Calculations on 4H-SiC (P63mc) with V on 6.25% of the Si sites (3.0×10²¹ cm⁻³) (periodic array of neutral dopants, site beside 4 C (quasi-cubic), at the undoped r2SCAN lattice, no spin-orbit coupling) with TASK on r2SCAN geometries (remark: not checked against measurements) yield a shift due to doping of the lowest-energy majority-spin level arising from the splitting of the valence band maximum (VBM) of -1.586 eV, a spectral weight, lowest split VBM level (majority spin) of 7 %, a shift of the second-lowest majority-spin VBM-derived level upon doping of -0.146 eV and a share of the valence-band-edge spectral weight in its second-lowest split component (majority spin) of 83 %.